DFT results

Q: What does transition-state theory on optB88-vdW//r²SCAN+rVV10 give for the reaction Hhfac → C5HF6O2* + H* (by C-H scission; Hhfac = hexafluoroacetylacetone (enol)) on bare Mo(110) (1.12 nm² cell, gas at 10 Pa) (remark: r2SCAN+rVV10 missed its lab check on sticking probabilities; assumes that the H is carried off)?
A: The log10 of net reaction events per site per second at 150 °C, disregarding competing reactions is 4.2, the log10 of net reaction events per site per second at 250 °C, disregarding competing reactions is 4.2, the log10 of net reaction events per site per second at 350 °C, disregarding competing reactions is 4.2 and the log10 of net reaction events per site per second at 450 °C, disregarding competing reactions is 4.1.

Task: estimate the HSE06 result for Au on Zr's site in monoclinic ZrO2 (space group P21/c) (in its lowest form at each charge) (remark: not checked against measurements).
Answer: relaxation volume (charge state +1, electron reservoir at the VBM) 0.2 Å³, relaxation volume for q = +1, E_F at the CBM -0.4 Å³, ∂E^f/∂ε_biax, (001) plane, tensile ε > 0, q = +1, E_F = VBM 118 meV/% and formation energy strain slope, uniaxial tension ∥ [100], q = +1, E_F − E_VBM = 0 24 meV/%

Q: What does r²SCAN give for an O atom (bonded to 2 Ga and 1 Zn; 2.52 Å from the defect) at an O vacancy holding one H (charge -1; as H on metal; the missing O was bonded to 2 In and 1 Zn; nearest metals In at 1.6 Å, In at 1.8 Å, Zn at 2.2 Å, Zn at 2.6 Å and In at 3.4 Å) in InGaZnO4 (amorphous, low density, 5.24 g/cm³) (remark: such values missed their lab check; a learned potential made the glass; metals trap two of the electrons, and in HSE06 such forms are almost never as stable as charge +1)?
A: The ¹⁷O C_Q is 4.87 MHz and the quadrupole asymmetry parameter η is 0.63.

Task: estimate the HSE06 on r²SCAN geometries result for an In atom (bonded to 5 O; 2.62 Å from the defect) at interstitial H (charge -1; as H on metal; nearest metals In at 1.8 Å, Zn at 2.1 Å, In at 2.6 Å, Zn at 2.8 Å and In at 3.0 Å) in a-In–Ga–Zn–O with cation ratio In:Ga:Zn = 4:1:1 (remark: such values missed their lab check, which had only other elements; a learned potential made the glass; usually not the lowest form at this charge).
Answer: QCC C_Q for In-115 162 MHz

Q: What does r²SCAN+rVV10 give for a surface Hf atom (bonded to 6 O, and to O of the adsorbate; 1.8 Å below the adsorbate-free surface's top heavy atom) beside intact adsorbed iPrOH on hydroxylated m-HfO2(-111) slab with 2.3 singly coordinated and 2.3 bridge-bonded OH groups per nm² of surface (coverage = 0.76/nm2)?
A: The min. Hf-O bond distance is 2.07 Å, the maximum Hf–O bond length is 2.25 Å and the d(Hf–O_ads) is 2.26 Å.

Task: estimate the optB88-vdW//r²SCAN+rVV10 result for the reaction Hf(NMe2)4 → C8H23HfN4* + H* (by C-H scission; Hf(NMe2)4 = tetrakis(dimethylamido)hafnium) at a full inhibitor layer of acetylacetone (enol) (bound by Hacac → C5H7O2* + ½ H2; 2.7 per nm²), less one molecule per cell, on pristine Cu(111) (supercell area of 1.48 nm²) (remark: not checked against measurements; the inhibitors move aside, over an unknown barrier).
Answer: transition-state level, with the zero of energy at the separated reactants -0.21 eV and transition-state energy relative to the adsorbed state 1.00 eV

Task: estimate the scalar-relativistic ωB97M-V result for an isolated system of one neutral argon atom and one neutral ruthenium atom (lowest state found, E(AB) − E(A) − E(B)) (remark: not checked against measurements).
Answer: pair potential V(r) at r = 1.2 Å 48.38 eV, pair potential V(r) at r = 1.3 Å 32.21 eV, pair potential V(r) at r = 1.4 Å 21.62 eV, pair potential V(r) at r = 1.5 Å 14.55 eV, pair potential V(r) at r = 1.6 Å 9.585 eV and pair potential V(r) at r = 1.8 Å 4.055 eV

Q: What does rev-vdW-DF2 give for the band of the bend of OH bonded to two Al (one mode per cell) at the reacting site after the step O-MoF5* + H2O → O-MoF4(OH)* + HF (earlier: MoF6 binds at O-H and loses F as HF) on (0001)-oriented α-Al2O3 with a hydroxylated surface (15.3 bridging OH sites/nm²) (simulation cell of 1.4 nm²) (remark: such values missed their lab check in r2SCAN+rVV10; the product may have lower forms; less sure, as it couples to atoms that were held)?
A: The harmonic normal-mode frequency is 928 cm^-1.

Q: What does rev-vdW-DF2 on r²SCAN+rVV10 geometries give for the reaction Si-O + HF → Si-F + H-O of one molecule with one Si-O bond in Si22C22O33H66 model of organosilicate glass (SiCOH) with a methyl-to-silicon ratio of 1 (scission of a representative 1.63 Å bond, with 3 O and 1 C around the attacked silicon and 2 Si subtending 148° at the leaving oxygen) (remark: the same calculation in r2SCAN+rVV10 missed its lab check on reaction energies; the glass is a bond-switching model)?
A: The energy of the product minus that of the free molecule plus the empty glass is -0.20 eV.

Task: estimate the r²SCAN+rVV10 result for Ca-Ti co-doped wurtzite GaN with 8.33% Ca and 8.33% Ti on the cation sites ((0001) film, ε_xx = ε_yy = +2%, single SQS cell (Ga40Ca4Ti4N48)) (remark: not checked against measurements).
Answer: longitudinal sound velocity v_33^D 7.33 km/s

Q: What does r²SCAN+rVV10 give for interstitial H at the coincidence interface of Al-terminated θ-CuAl2(001) with two sheets of graphene (a single solute atom per 1.08 nm², 3:20 in-plane cell ratio, misoriented by 15°, graphene strained 3.5%/-0.4%) (remark: the same calculation in r2SCAN missed its lab check; an idealized interface, with no sites tried inside the graphene)?
A: The Rice-Wang strengthening energy per solute atom (positive = strengthening, negative = embrittling), solute remaining on the CuAl2 surface is 0.05 eV and the change in work of separation per unit area, solute on the CuAl2 fracture surface is 0.01 J/m^2.

Q: What does r²SCAN-D4//ωB97X-D3(BJ) give for gaseous TaMe (name: methyltantalum) (remark: not checked against measurements)?
A: The vertical IP is 6.61 eV, the adiabatic IP is 6.58 eV, the vertical electron affinity is 0.70 eV, the EA (adiabatic) is 0.75 eV and the VDE (anion) is 0.83 eV.

Task: estimate the HSE06-D3(BJ)//r²SCAN+rVV10 result for the reaction Mo(C6H6)2 → Mo(C6H6)* + C6H6 on amorphous SiO2 with 4.1 OH/nm² (supercell area of 1.45 nm²) (remark: not checked against measurements; a structure isn't fully relaxed; one patch of a glass that a learned potential made; the slab has a lower form).
Answer: reaction energy to the fully separated products, referenced to the separated reactants 2.09 eV

Task: estimate the PBE0-D3(BJ) on r²SCAN+rVV10 geometries result for the reaction Si-Si + H2O → Si-OH + H-Si of one molecule with one Si-Si bond in amorphous H12Si108 (a-Si:H, 10 at.% H) (at one 2.43 Å bond picked for a low transition state and for a low product, with the attacked Si bonded to 4 Si, and the leaving Si to 4 Si at angles of 62°, 91° and 119° to the bond) (remark: barely checked against measurements; a learned potential made the glass; some cells of the glass have a lower form; probably about 0.2 eV too low, to judge by coupled cluster on molecules; the highest of 2 saddles).
Answer: saddle-point energy (isolated molecule + pristine glass taken as zero) 0.66 eV

Q: What does PBEsol on HSE06 geometries give for the H_{i}–V_{Al} pair in wurtzite aluminium nitride (charge 0, spin 1, about Cs symmetry, nucleus: Al with 4 N at 1.87 to 1.89 Å, 1.87 Å from the atom with the most spin, mean of 2 alike, the lower in isotropic coupling's size of 2 such) (remark: the isotropic part lacks core polarization)?
A: The ²⁷Al isotropic hyperfine coupling constant is -10.7 MHz and the axial part b of the aluminum-27 hyperfine interaction (A∥ = A_iso + 2b) is 0.33 MHz.

Task: estimate the r²SCAN result for diffusion of interstitial carbon in platinum dialuminide (space group Fm-3m) (remark: not checked against measurements; a lower, broken-up form of the interstitial isn't counted).
Answer: migration energy for three-dimensional diffusion excluding zero-point energy 1.05 eV and ZPE-corrected migration barrier for 3D diffusion 1.01 eV

Task: estimate the r²SCAN+rVV10 result for adsorbed RuO4 on an unsupported WSe2 monolayer (adsorbed as the whole molecule, 0.66 per square nanometre) (remark: the gap nearly closes, so it's sensitive to the cell and method).
Answer: Q_Bader(adsorbate), net -0.19 e and vacuum level shift ΔE_vac due to adsorption 0.26 eV

Q: What does ωB97M-V/SMD//B3LYP-D4 with no outer waters give for [Cu(C2H2O2S)(H2O)3] dissolved in water (square pyramidal, doublet, ligand bound by 1 carboxyl O and 1 thiol S; ligand, in any protonation state: thioglycolate)?
A: The energy of the highest occupied molecular orbital is -8.170 eV, the energy of the lowest unoccupied molecular orbital (which may be diffuse) is -0.596 eV, the ΔG_solv (implicit solvent) is -183.2 kJ mol⁻¹ and the electric dipole moment is 17.48 D.

Task: estimate the RPBE//rev-vdW-DF2 result for NH2N(ads) → NHN(ads) + H(ads) on the Ru(0001) surface (remark: not checked against measurements).
Answer: energy change of the surface reaction, each species adsorbed on its own 0.00 eV

Task: estimate the ωB97M-V/SMD//B3LYP-D4 result for the splitting of the silicon model compound Si(SiH3)(OH)2-SiH3 at the Si-Si bond by H3PO4 in water (3 additional explicit water molecules, 1 M etchant, direct pathway without adduct formation) (remark: this method missed its lab check).
Answer: complexation free energy at 25 °C (reactant complex minus separated reactants) 18.1 kJ mol⁻¹, ΔG‡ relative to separated reactants (Si-O forming, Si-Si breaking, 3 H transfers, 25 °C) 92.1 kJ mol⁻¹ and relative free energy of the product complex (PC) at 25 °C, with the sum of the isolated reactants set to zero -97.6 kJ mol⁻¹

Q: What does r²SCAN-D4//ωB97X-D3(BJ) give for the gas-phase dissociative electron attachment e⁻ + Al(iPr) → Al + iPr⁻ (remark: not checked against measurements)?
A: The minimum energy thermochemically required for the reaction at 0 K is 2.68 eV.

Q: What does rev-vdW-DF2//r²SCAN+rVV10 give for the reaction MoCl5 → MoCl4* + Cl* on amorphous MoO3 surface bearing 4.1 OH groups per square nanometer, a model of the native oxide on Mo metal (supercell area of 1.46 nm²) (remark: r2SCAN+rVV10 missed its lab check on barriers; from a constrained structure, not a true saddle; one patch of a glass that a learned potential made)?
A: The transition-state energy relative to the adsorbed state is 0.26 eV and the transition-state level, with the zero of energy at the separated reactants is -0.75 eV.

Task: estimate the r²SCAN result for interstitial Mo in amorphous Al2O3 (charge: +3, configurational average over supercells) (remark: a learned potential made the glass).
Answer: q_Bader(Mo) at the starting point of migration 1.88 e, net magnetic moment (spin) before the hop 3 μ_B, nearest-neighbor distance of Mo in the initial state of migration 2.05 Å and strain energy of the amorphous host at the initial state of the hop 5.71 eV

Q: What does HSE06 on r²SCAN+rVV10 geometries give for wurtzite AlN with Sc on 8.33% of the cation sites ((0001) film at +2% biaxial strain, one quasi-random Al44Sc4N48 cell, lowest unconstrained path found for polarization reversal in 48 formula units)?
A: The calculated bandgap (at the transition state) is 4.67 eV.

Task: estimate the r²SCAN + Landauer transport result for aluminum incorporated on the ruthenium sublattice at the 35.4° asymmetric Σ27 boundary joining the (1 -4 1) and (-11 -4 5) faces of two CsCl-type RuAl grains (lowest-energy configuration found, 1.77 antisites/nm²) (remark: this method missed its lab check on pure metals' clean boundaries).
Answer: specific resistance (resistance × area) 1.59 fΩ m², mean electron reflection probability for incidence from the (1 -4 1) grain 67.4 %, mean electron reflection probability for incidence from the (-11 -4 5) grain 68.6 % and ballistic Landauer conductance per unit area 0.4266 ×10¹⁵ S/m²

Task: estimate the ωB97M-V//ωB97X-D3(BJ) result for the gas-phase dissociation GeEt2Cl2 → GeEtCl2 + C2H5 (remark: not checked against measurements).
Answer: bond dissociation energy (BDE) at 0 K 3.20 eV

Q: What does r²SCAN on r²SCAN+rVV10 geometries give for 2H-MoSe2 (P63/mmc) with a substitutional Ta_Mo density of 6.7×10²⁰ cm⁻³ (4.17% of the Mo sublattice) (neutral dopants periodically arranged in the layered bulk, cell fixed to the undoped r2SCAN+rVV10 one, spin-orbit interaction omitted) (remark: not checked against measurements)?
A: The hole Fermi energy E_v − E_F of the undoped host at equal hole density in the rigid-band approximation is 0.287 eV and the rigid-band density of states at the Fermi level of the undoped host at the same hole concentration is 3.8e+21 per eV per cm³.

Q: What does ωB97M-V//PBE0-D3(BJ) give for the gas-phase reaction MoCl4(NH2) → MoCl4 + NH2 (remark: not checked against measurements)?
A: The bond dissociation enthalpy (BDE) at 298 K is 203.8 kJ mol⁻¹, the Gibbs free energy of reaction at 298 K and 1 bar is 155 kJ mol⁻¹, the Gibbs free energy of reaction at 500 K and 1 bar is 123 kJ mol⁻¹ and the Gibbs free energy of reaction at 700 K and 1 bar is 92 kJ mol⁻¹.

Task: estimate the r²SCAN result for interstitial molecular N2 in amorphous Ga2O3 (void-adjacent site where it sits as molecular N2 in charge state 0, neither N bonded to a metal, E_F at the CBM, relative to N2 gas) (remark: a learned potential made the glass; not checked against measurements; without dispersion; one site in one model).
Answer: defect formation energy, q = 0 1.72 eV

Task: estimate the optB88-vdW//rev-vdW-DF2 result for the reaction Rh(C2H4)2* → Rh(C2H4)* + C2H4* on Rh(111) (remark: the same calculation in rev-vdW-DF2 missed its lab check).
Answer: forward barrier E_a,fwd, referenced to the adsorbed reactant 0.11 eV

Q: What does PBE0-D3(BJ) give for the gas-phase reaction WCp2H2 + NH3 → WCpH2(NH2) + CpH?
A: The magnitude of the imaginary frequency at the transition state is 1263 cm^-1, the R_TS(N-H) for bond breaking is 1.379 Å, the R_TS(W-C) for bond breaking is 3.056 Å, the forming C-H bond length in the transition state is 1.317 Å and the forming W-N bond length in the transition state is 2.111 Å.

Task: estimate the ωB97M-V/SMD//B3LYP-D4 result for the aqueous cleavage of the Si-O bond of Si(OH)3-OAl(OH)3⁻ (a cluster model of a silicate of Al) by H3PO4 (1 M etchant, 3 more waters treated explicitly, associative channel) (remark: this method missed its lab check; includes the metal's uptake of water; the metal may hold too few waters; forms with a further bridge, which can be much lower, were left out).
Answer: relative free energy of the product complex (PC) at 25 °C, with the sum of the isolated reactants set to zero -5.0 kJ mol⁻¹